Calculated properties

We ran transition-state theory on ωB97M-V//r2SCAN+rVV10 with a CCSD(T) cluster correction on the reaction BCl3(g) + H* → BCl2* + HCl(g) (exchange with a surface group; the two bonds swap partners) at a surface Si atom that is rebonded to a step on H-passivated Si(001)-(2×1) with rebonded SB step edges (slab model with a 4.73 nm² lateral cell) (remark: not checked against measurements) and found that its base-10 logarithm of the per-site rate (s⁻¹, per free site) of barrier crossing from the gas at 1 Torr and 400 °C is -7.9, its base-10 logarithm of the per-site rate (s⁻¹, per free site) of barrier crossing from the gas at 1 Torr and 600 °C is -5.5, its base-10 logarithm of the per-site rate (s⁻¹, per free site) of barrier crossing from the gas at 1 Torr and 800 °C is -3.9, its base-10 logarithm of the per-site rate (s⁻¹, per free site) of barrier crossing from the gas at 1 Torr and 1000 °C is -2.8, its log10 k (s⁻¹) for barrier crossing from the adsorbed state, 400 °C is 0.2 and its log10 k (s⁻¹) for barrier crossing from the adsorbed state, 600 °C is 3.0.
When the etch step (*O)2SiF2 + H2S(g) → (*O)SiF2(SH) + *OH (H2S breaking the Si-O back bond; once the site has reacted with 1 HF) on α-cristobalite SiO2(101) surface with 4.9 single silanols/nm² (simulation box with 1.63 nm² in-plane area) is calculated with transition-state theory on HSE06-D3(BJ)//r2SCAN+rVV10 with a ωB97M-V cluster correction (remark: r2SCAN+rVV10 missed its lab check on barriers; a higher saddle may lie on the way), the log10 reaction rate (s⁻¹ per free site, from gas, 1 Torr, 25 °C) is -23.1, the log10 reaction rate (s⁻¹ per free site, from gas, 1 Torr, 250 °C) is -12.5, the log10 reaction rate (s⁻¹ per free site, from gas, 1 Torr, 600 °C) is -6.7, the log₁₀ of the surface reaction rate constant k (s⁻¹) from the adsorbed state at 25 °C is -20.6, the log₁₀ of the surface reaction rate constant k (s⁻¹) from the adsorbed state at 250 °C is -6.9 and the log₁₀ of the surface reaction rate constant k (s⁻¹) from the adsorbed state at 600 °C is 0.4.